According to r2SCAN+rVV10 shifted to the HSE06 gap, C21H30AgF6Sb [R3] has a photon energy at which the direct absorption coefficient reaches 1 μm⁻¹ of 4.78 eV, a calculated absorption onset energy minus bandgap of 0.15 eV, a photon energy at which the direct absorption coefficient reaches 10 μm⁻¹ of 5.71 eV, a linear absorption coefficient (direct transitions, 589 nm) of 0.00 per μm and a limiting efficiency of a 0.5-micrometre-thick solar cell based on the direct absorption spectrum of 0.0 %.
According to r2SCAN+rVV10 shifted to the HSE06 gap, C12H14N4O6Zn [P-1] has a photon energy at which the direct absorption coefficient reaches 1 μm⁻¹ of 4.42 eV, a calculated absorption onset energy minus bandgap of 0.44 eV, a photon energy at which the direct absorption coefficient reaches 10 μm⁻¹ of 5.05 eV, a linear absorption coefficient (direct transitions, 589 nm) of 0.00 per μm and a limiting efficiency of a 0.5-micrometre-thick solar cell based on the direct absorption spectrum of 0.0 %.
According to r2SCAN+U shifted to the HSE06 gap, LiTl2MnF6 [I4/mmm] has a photon energy at which the direct absorption coefficient reaches 1 μm⁻¹ of 3.15 eV, a calculated absorption onset energy minus bandgap of 0.10 eV, a photon energy at which the direct absorption coefficient reaches 10 μm⁻¹ of 5.96 eV, a linear absorption coefficient (direct transitions, 589 nm) of 0.00 per μm and a limiting efficiency of a 0.5-micrometre-thick solar cell based on the direct absorption spectrum of 2.1 %.
According to r2SCAN+U+rVV10 shifted to the HSE06 gap, TlCdMnCl5 [C2/c] has a photon energy at which the direct absorption coefficient reaches 1 μm⁻¹ of 4.69 eV, a calculated absorption onset energy minus bandgap of 0.09 eV, a photon energy at which the direct absorption coefficient reaches 10 μm⁻¹ of 5.34 eV, a linear absorption coefficient (direct transitions, 589 nm) of 0.00 per μm and a limiting efficiency of a 0.5-micrometre-thick solar cell based on the direct absorption spectrum of 0.0 %.
According to r2SCAN shifted to the HSE06 gap, AgCdRhCl6 [P-31c] has a photon energy at which the direct absorption coefficient reaches 1 μm⁻¹ of 3.13 eV, a calculated absorption onset energy minus bandgap of 0.21 eV, a photon energy at which the direct absorption coefficient reaches 10 μm⁻¹ of 3.19 eV, a linear absorption coefficient (direct transitions, 589 nm) of 0.00 per μm and a limiting efficiency of a 0.5-micrometre-thick solar cell based on the direct absorption spectrum of 3.1 %.
At the r2SCAN shifted to the HSE06 gap level, KNaTeF6 [P312] shows a photon energy at which the direct absorption coefficient reaches 1 μm⁻¹ of 5.29 eV, a calculated absorption onset energy minus bandgap of 0.06 eV, a photon energy at which the direct absorption coefficient reaches 10 μm⁻¹ of 5.43 eV, a linear absorption coefficient (direct transitions, 589 nm) of 0.00 per μm and a limiting efficiency of a 0.5-micrometre-thick solar cell based on the direct absorption spectrum of 0.0 %.
At the r2SCAN+rVV10 shifted to the HSE06 gap level, C12H10BrNO [P-1] shows a photon energy at which the direct absorption coefficient reaches 1 μm⁻¹ of 3.71 eV, a calculated absorption onset energy minus bandgap of 0.21 eV, a photon energy at which the direct absorption coefficient reaches 10 μm⁻¹ of 3.95 eV, a linear absorption coefficient (direct transitions, 589 nm) of 0.00 per μm and a limiting efficiency of a 0.5-micrometre-thick solar cell based on the direct absorption spectrum of 0.5 %.
At the r2SCAN+rVV10 shifted to the HSE06 gap level, magnesium telluride [I4/m] shows a photon energy at which the direct absorption coefficient reaches 1 μm⁻¹ of 3.45 eV, a calculated absorption onset energy minus bandgap of 0.15 eV, a photon energy at which the direct absorption coefficient reaches 10 μm⁻¹ of 4.23 eV, a linear absorption coefficient (direct transitions, 589 nm) of 0.00 per μm and a limiting efficiency of a 0.5-micrometre-thick solar cell based on the direct absorption spectrum of 1.6 %.